{"formula": "Au-Bi compound Au3Bi", "sg": "Pmmn", "case": "(100) face, 7.0 Å slab", "xc": "DFT-PBE", "average distance from each atom to its closest neighbor [Å]": 2.832, "separation of the film's two opposite outermost atomic planes [Å]": 5.121, "smallest interatomic separation [Å]": 2.748}
{"formula": "SnGe2STe2", "sg": "Cm", "case": "(010) surface, 4.2 Å film", "xc": "WC", "electron affinity [eV]": 3.81}
{"formula": "Hf2CN", "sg": "P-3m1", "case": "(10-10) face, 11.0 Å slab", "xc": "DFT-PBEsol", "density of states within about 0.2 eV of the Fermi energy [states/eV per atom]": 0.495}
{"formula": "orthorhombic iron diselenide", "case": "neutral Se_Fe, cell size N_atoms = 24", "xc": "PBEsol+U", "computed energy of the lowest unoccupied state relative to the highest occupied state [eV]": 0.000}
{"formula": "MnSe2 (manganese diselenide)", "sg": "Pa-3", "case": "(001) face, 8.7 Å slab", "xc": "DFT-PBEsol", "remark": "not the ground state", "total magnetic moment per atom [μ_B/atom]": 0.74}
{"formula": "Sn2GeSeTe2", "sg": "P3m1", "case": "(11-20) surface, 8.7 Å film", "xc": "DFT-PBE", "γ_surf [J m⁻²]": 0.19}
{"formula": "Pt2Cu2TeS3", "sg": "I4/mmm", "xc": "DFT-PBEsol", "heat of formation [eV/atom]": -0.05}
{"formula": "GeSi2N4", "sg": "Pm", "xc": "MACE-MPA-0+D3(BJ) (machine-learned potential)", "volume per atom [Å^3/atom]": 11.1}
{"formula": "Sn7S2Se5", "sg": "C2/m", "xc": "DFT-PBEsol", "smallest interatomic separation [Å]": 2.882}
{"formula": "Si3CGe2", "sg": "I-4m2", "case": "(100) face, 7.2 Å slab", "xc": "DFT-PBEsol", "workfunction [eV]": 4.73}
{"formula": "α-anhydrous cadmium sulfate", "case": "Cu_Cd, site fraction 1/4", "xc": "PET-OMat-S (machine-learned potential)", "substitutional energy [eV]": 2.35}
{"formula": "CuPt-ordered GaAlAs2", "sg": "R3m", "case": "(11-20) face, 14.0 Å slab", "xc": "HSE06@PBE", "VBM depth below vacuum [eV]": 5.48}